Simulation summary

crystal & symmetry & system & functional & remark & result \\
\hline
Cu$_2$O(100) with 5.6 bridging OH/nm² (model of native copper oxide) & - & HfCl4 adsorbed on a full inhibitor layer of acetylacetone (enol) (bound by Hacac + OH* → C5H7O2* + H2O; 2.8 per nm²), A = 1.43 nm² per cell & r²SCAN+rVV10 & not checked against measurements & molecular adsorption energy (negative if bound) -0.33 eV \\
amorphous multicomponent oxide with In, Ga and Zn cations in a mole ratio of 2:1:2 & - & Ga atom (neighbours O at 1.89, 1.95, 1.96 and 2.00 Å; H at 1.69 Å; nearest metal In at 2.96 Å; 1.69 Å from the defect) at an O vacancy holding two H (charge 0; as two H on metals; the missing O was bonded to 2 In, 1 Ga and 1 Zn; nearest metals Zn at 1.9 Å, In at 2.2 Å, Ga at 2.3 Å, In at 2.6 Å and Zn at 3.1 Å) & r2SCAN meta-GGA & not checked against measurements; a learned potential made the glass; includes a lasting rearrangement of the glass; with the core hole its sign may differ & initial-state Ga 1s core-level binding energy shift relative to the Ga average in the defect-free film 0.38 eV; Ga 1s BE shift (initial state only, same atom, defective minus pristine) 0.53 eV \\
orthorhombic nickel silicide (NiSi) & Pnma & sodium diffusing by the vacancy mechanism, substitutional on the Si site, paired with a Si vacancy, b < a < c setting & r2SCAN meta-GGA & this method missed its lab check & extrinsic diffusion activation energy (fixed vacancy concentration) 1.47 eV \\
OH-terminated amorphous HfO$_2$ (6.7 OH nm⁻²) & - & N atom (bonded to 2 C and Zr, and to Hf of the surface) of intact adsorbed ZrCp(NMe2)3, adsorbate coverage of 0.84 per nm² & HSE06 ΔSCF on r²SCAN+rVV10 geometries & not checked against measurements; one small patch, and a learned potential made the glass; a bond of the surface opens & N 1s BE shift vs. N bonded to 2 C and Zr in ZrCp(NMe2)3(g) -0.27 eV \\
bare hexagonal La2O3(0001) & - & reaction La(OCH3)2* + CH3OH(g) → La(OCH3)3* + H* (on O) at a top La atom (originally bonded to 6 O), 1.20 nm² cell & rev-vdW-DF2//r²SCAN+rVV10 & not checked against measurements & ΔE$_{rxn}$ for the ligand-uptake step -1.38 eV \\
amorphous InGaZnO4 of low density (4.75 g/cm³) & - & Ga atom (bonded to 4 O; 3.36 Å from the defect) at an O vacancy (charge 0; the missing O was bonded to 2 In and 1 Ga; nearest metals In at 1.5 Å, Ga at 1.9 Å, Zn at 3.0 Å, In at 3.1 Å and Ga at 3.4 Å) & r2SCAN meta-GGA & such values missed their lab check; a learned potential made the glass; includes a lasting rearrangement of the glass & C_Q(⁷¹Ga) -15.6 MHz; η (EFG) 0.36 \\
first intermediate of aqueous Si-N bond cleavage by H2O, assisted by H$_3$PO$_4$, in Si(NH$_2$)$_3$-NH$_2$ (silicon nitride cluster model) & - & 3 further explicit waters, etchant at 1 mol/L, associative path; at this point: adduct & B3LYP-D4/C-PCM & - & Si(central)–N(leaving) bond length 1.871 Å; d(Si–O) of the new bond 1.840 Å; angle subtended at the central atom by the added group and the leaving group 85 ° \\
bare Ru(0001) surface & - & reaction HfCl4 → HfCl3* + Cl* at a full inhibitor layer of N,N-dimethylaniline (bound by PhNMe2 → C8H10N* + ½ H2; 1.9 per nm²), less one molecule per cell,, 1.57 nm² supercell, gas pressure 10 Pa & transition-state theory on optB88-vdW//r²SCAN+rVV10 & not checked against measurements; from a constrained structure, not a true saddle; the product can fall back, so it assumes a further step that takes 1 s; with estimated vibrations & log10 of the net rate per site in s⁻¹ at 150 °C, ignoring competing reactions -1.1; log10 of the net rate per site in s⁻¹ at 250 °C, ignoring competing reactions -0.8; log10 of the net rate per site in s⁻¹ at 350 °C, ignoring competing reactions -0.6 \\
reaction W((CH3)3CN)2(N(CH3)2)2* → W((CH3)3CN)2(CH3NCH2)(N(CH3)2)* + H* on W(110) & - & - & RPBE//rev-vdW-DF2 & - & intrinsic activation energy of the surface step, from the adsorbed reactant 0.88 eV; E$_a$,app (from the gas-phase reactant) 0.26 eV \\
AlOF (amorphous) & - & ligand transfer F* + TiCl4 → Cl* + TiFCl3, which hands Cl to a top Al atom (originally bonded to 4 F and 2 O), surface area of 1.39 nm² per cell & RPBE//r²SCAN+rVV10 & not checked against measurements; one site of one small amorphous model; the product has a lower form; the starting site has a lower form & reaction energy from the separated reactants to the separated products 1.16 eV; E$_{des}$ of the gaseous product 0.09 eV \\
cubic Mo & Im$\bar{3}$m & monovacancy & r²SCAN + defect scattering theory & - & residual resistivity per atomic percent in the dilute limit 5.91 μΩ cm per at.% \\
α-cristobalite SiO2(101) with 4.9 F per nm² & - & etch step F2(g) → 2 F (near the surface, with no covalent bond to it), with none of the surface's bonds parted, where F isn't free, but shares its unpaired electron with O, 2.0 Å away (the first reaction of F2 near the Si-O back bond of (*O)SiF3; once the site has reacted with 2 HF), 1.63 nm² cell & r²SCAN+rVV10 & not checked against measurements & initial-state adsorption energy E$_{ads}$ (negative values indicate binding) -0.18 eV; product energy with respect to the separated reactants 0.70 eV \\
elementary step Al(C$_2$H$_5$)I* + * → AlI* + C$_2$H$_5$* on Al-terminated Al$_3$Ti(110) & - & - & rev-vdW-DF2 & this method puts whole depositions too far uphill & reaction energy for separately adsorbed reactants and products 0.48 eV \\
isolated system of one neutral tellurium atom and one neutral barium atom & - & collision: head-on, energy: CM frame, electronic state: lowest found & scalar-relativistic CCSD(T) & not checked against measurements & turning-point distance for a collision energy of 1000 eV 0.752 Å; turning-point distance for a collision energy of 3000 eV 0.538 Å \\
third transition state in the aqueous cleavage of the Ge-O bond of GeCl(OH)2-OGeH3 (a cluster model of GeO2) by H2O2 (keeping its O-O bond) & - & 3 further explicit waters, etchant at 1 mol/L, associative path; at this point: Ge-O breaks & B3LYP-D4/C-PCM & - & Ge(central)–O(leaving) bond length 2.545 Å; imag. freq. (abs. value) 66 cm⁻¹ \\
F_O defect in a-In-Ga-Zn-O with a cation ratio of In:Ga:Zn = 4:2:3 & - & - & HISS & a learned potential made the glass; not checked against measurements & RMS deviation of the O vacancy filling reaction energy from its site average (source ½F$_2$, q = 0 unfilled and +1 filled, electron chemical potential at the CBM) 0.34 eV \\